Simulation summary

DFT (PBEsol) gives monoclinic Si2CO6 (space group C2) an average volume per atom of 10.4 Å³ per atom. DFT (PBEsol) predicts that hexagonal Sc2InGaS6 (space group P-6m2) has a computed energy gap of 0.18 eV. PBEsol+D3 predicts that rhombohedral KClF2 (space group R-3m) has a computed energy gap of 3.32 eV. GFN1-xTB (tight binding) predicts that orthorhombic AlB6N7 (space group Fmm2) has an electron effective mass of 0.88 m_e. SevenNet-0 (machine-learned potential) gives orthorhombic WMo2Si6 (space group C222) (+0.75% (010) biaxial strain) an elastic strain energy of 1.024 meV atom⁻¹ and an average in-plane stress (σ_xx + σ_yy)/2 (tensile > 0) of 1.627 GPa. PBE+U predicts that La8Ni2Cr2O17 (space group C2) has a largest local spin magnetic moment μ_spin of 2.930 μB. DFT (r2SCAN) predicts that FePt2Ni9 (space group P4/mmm) has a near-Fermi-level density of states (DOS, window half-width ≈ 0.4 eV) of 1.012 states/eV per atom, a spin polarization around the Fermi energy of -67.27 % and a largest local spin magnetic moment μ_spin of 3.346 μB. CHGNet 0.3.0 (machine-learned potential) gives HfO2 (space group Pca21) (+1.5% biaxial strain in the (001) plane) an elastic strain energy of 4.588 meV atom⁻¹ and an average in-plane stress (σ_xx + σ_yy)/2 (tensile > 0) of 4.146 GPa. RPBE predicts that CsTlF3 (space group Fm-3m) (+1% biaxial strain in the (001) plane) has a computed smallest valence-to-conduction band gap at the same k-point of 2.415 eV. BLYP gives monoclinic Ba2SiGeF12 (space group C2/m) a reciprocal of the direction-averaged inverse hole effective mass of 3.810 m_e. CHGNet 0.3.0 (machine-learned potential) gives orthorhombic HfTa3 (space group Cmmm) (under uniaxial strain of +3% in the [001] direction) an elastic strain energy of 4.328 meV atom⁻¹ and a uniaxial stress (tension positive) of 2.651 GPa. DFT (PBEsol) gives hexagonal AgAl (space group P-6m2) (-1% (0001) biaxial strain) a near-Fermi-level density of states (DOS, window half-width ≈ 0.2 eV) of 0.233 states/eV per atom, a mean Fermi speed of 9.944 10⁵ m/s, an elastic strain energy of 1.876 meV atom⁻¹ and an average in-plane stress (σ_xx + σ_yy)/2 (tensile > 0) of -1.835 GPa.